First-principles data

reaction Ru(hfac)2(CO)2* + O* → Ru(CF3C(O)CC(CF3)O)(hfac)(CO)2* + OH* on Ru(0001), hfac: hexafluoroacetylacetonate / optB88-vdW//rev-vdW-DF2 (remark: this method puts whole depositions too far uphill) / reaction energy at infinite separation of the adsorbed species -0.04 eV
bond scission of adsorbed CH3CC that gives CH2CC* and H* on molybdenum (111) / rev-vdW-DF2 (remark: not checked against measurements) / reaction energy at infinite separation of the adsorbed species -0.35 eV